r²SCAN+rVV10 run on glassy Nb2O5, reaction Nb-O + NH3 → Nb-NH2 + H-O of one molecule with one Nb-O bond, at one 2.05 Å bond picked as typical, with the attacked Nb bonded to 7 O, and the leaving O to 2 Nb at an angle of 110° to the bond, at the transition state (remark: a learned potential made the glass; other bonds change too; the attacked bond doesn't fully break) finished: imaginary wavenumber with the rest of the glass held still = 1232 cm-1, distance from the attacked Nb to the leaving O = 2.10 Å, distance from the attacked Nb to the molecule's N = 2.41 Å, distance from the molecule's N to the transferred H = 1.41 Å, distance from the leaving O to the transferred H = 1.18 Å